Within HISS, a regular Si-Si bond with added Cl near the interface of nitrided SiO2 on Si(001) (1.2 Å into the Si from interface 1) (remark: one site in one model; not checked against measurements) is found to have a dissociation energy to release a free Cl atom with the Fermi level at the VBM of Si (positive if bound) of 2.22 eV, a chlorine binding energy referenced to the free atom for a Fermi level in the middle of the silicon band gap (positive when bound) of 1.51 eV and a binding energy relative to an isolated Cl atom with the Fermi level at the Si conduction band minimum (positive = bound) of 2.14 eV.